Computed values

C5H3NI2 [Fmm2] was studied in r2SCAN + SOC, where its valence-band spin splitting equals 0.00 meV, its valence-band spin-splitting coefficient α equals 0.06 eV Å, its conduction band spin-splitting energy equals 3 meV and its spin-splitting coefficient α_CB equals 0.18 eV Å.

HfNb3B4 [Pmm2] was studied in r²SCAN, where its plasma frequency equals 3.66 eV, its rms electron group velocity at E_F equals 5.12 ×10⁵ m/s, its product of resistivity and mean free path equals 19.9 ×10⁻¹⁶ Ω m², its min. plasma freq. equals 2.97 eV, its max. plasma freq. equals 4.47 eV and its resistivity–mean free path product along the best axis equals 14.1 ×10⁻¹⁶ Ω m².

Within r2SCAN+U, LiCoRuF6 [P-31c] is found to have a formation enthalpy of -2.3 eV per atom.

Within r2SCAN+rVV10, RbInThCl6 [P-31c] is found to have a m*_DOS (electrons) of 1.6 m_e, a 300 K effective density of conduction-band states N_C of 5.3e+19 per cm³, a ΔE to next CB of 0.15 eV, an effective mass of holes of 1.3 m_e, a valence band DOS mass of 1.2 m_e and a N_V (300 K) of 3.2e+19 per cm³.

Sc2ZnGe2 [P4/mbm] was studied in r²SCAN, where its rigidity modulus equals 60.5 GPa, its Young's modulus of elasticity equals 150 GPa, its transverse contraction ratio equals 0.24, its volumetric mass density equals 5.51 g/cc, its K equals 94.5 GPa and its elastic anisotropy (universal index) equals 0.71.

Within r²SCAN, La5InS8 [I-4] is found to have an average volume per atom of 24 A^3/atom.

Within r²SCAN, Cu2F5 [C2/c] is found to have a m_e* of 1.70 m_e.

ZrIrB4 [Pbam] was studied in r²SCAN, where its PDOS(E_F) of zirconium 4d orbitals per eV per atom of Zr equals 0.69, its PDOS(E_F) of iridium 5d orbitals per eV per atom of Ir equals 0.61 and its PDOS(E_F) of boron 2p orbitals per eV per atom of B equals 0.13.

The 189Os Mössbauer spectrum of Y5Os2O12 [C2/m] was studied in r²SCAN, where its Os IS (vs. 189Ir source) equals 0.29 mm/s.

SmCu2Ge2 [I4/mmm] was studied in r²SCAN, where its mean ε2 over 800–2500 nm (interband only, no Drude term) equals 22.

Nb4NiAs [P4/mcc] was studied in r²SCAN, where its λ_dip (reflectance) equals 420 nm and its dip reflectivity R_dip equals 52 %.

Ba7Pd(BO3)6 [R-3] was studied in r²SCAN, where its stiffness coefficient c15 equals 1.3 GPa.

LaMg2Pd [Cmcm] was studied in r²SCAN, where its La-site V_zz equals 5.41 ×10²¹ V/m², its EFG asymmetry parameter η at the La site equals 0.26, its La NQCC (absolute value) equals 27.0 MHz, its highest-frequency La NQR line equals 5.74 MHz, its Mg-site V_zz equals -0.62 ×10²¹ V/m² and its EFG asymmetry parameter η at the Mg site equals 0.53.

Ti2SiC MAX phase was studied in r²SCAN, where its rigidity modulus equals 128 GPa, its Young's modulus of elasticity equals 309 GPa, its transverse contraction ratio equals 0.21, its volumetric mass density equals 4.39 g/cc, its K equals 174 GPa and its elastic anisotropy (universal index) equals 0.08.

Within HSE06, AgPdO2 [Pmna] is found to have a theoretical minimum direct energy gap of 1.52 eV.

Within r2SCAN+rVV10, ordered PtBr0.5Cl0.5 [R3m] is found to have an ab-plane hole mass of 0.47 m_e and a m_h* along c of 0.35 m_e.

KNbS4 [C2/c] was studied in r2SCAN+rVV10, where its theoretical minimum direct energy gap equals 1.12 eV.

Na3Ce2PuTe6 [C2/m] was studied in r2SCAN+rVV10, where its 5s orbital population per Te atom (occupied states) equals 1.7, its Te 5s-band center vs. VBM (occupied states) equals -10.61 eV, its 5p orbital population per Te atom (occupied states) equals 4.7 and its Te 5p-band center vs. VBM (occupied states) equals -2.20 eV.

Within r2SCAN+rVV10, CsAgH2Cl4 [I222] is found to have an energy offset between the first and second valence bands of 0.49 eV.

Within r²SCAN, the 121Sb Mössbauer spectrum of Sc4CBiSb [Cmcm] is found to have an isomeric shift of Sb referred to InSb of 1.73 mm/s, a quadrupolar coupling constant at the Sb nucleus of 2.27 mm/s, a Sb-site V_zz of -5.18 ×10²¹ V/m² and an EFG asymmetry parameter η at the Sb site of 0.07.

VFeRh2 [P4/mmm] was studied in r²SCAN, where its total magnetic moment per atom equals 0.6 μB/atom.

Mn2GeCl6 [C2/m] was studied in r2SCAN+U+rVV10 shifted to the HSE06 gap, where its photon energy at which the direct absorption coefficient reaches 1 μm⁻¹ equals 4.38 eV, its theoretical excess of the optical onset over the energy gap equals 0.01 eV, its photon energy at which the direct absorption coefficient reaches 10 μm⁻¹ equals 4.44 eV, its α_direct at λ = 589 nm equals 0.00 per μm and its maximum theoretical PV efficiency for a 0.5-micrometer-thick absorber (direct absorption only) equals 0.0 %.

Within r²SCAN, BaRhSn [C2/m] is found to have a 5p orbital population per Ba atom (occupied states) of 6.0, a normalized first moment of the occupied Ba 5p projected density of states about E_F of -13.58 eV, a 4d orbital population per Rh atom (occupied states) of 8.6, a normalized first moment of the occupied Rh 4d projected density of states about E_F of -1.91 eV, a 5s orbital population per Sn atom (occupied states) of 1.6 and a normalized first moment of the occupied Sn 5s projected density of states about E_F of -7.24 eV.

C10H15N5O6PbS2 [P-1] was studied in r2SCAN+rVV10, where its 3p orbital population per S atom (occupied states) equals 3.8 and its S 3p-band center vs. VBM (occupied states) equals -4.33 eV.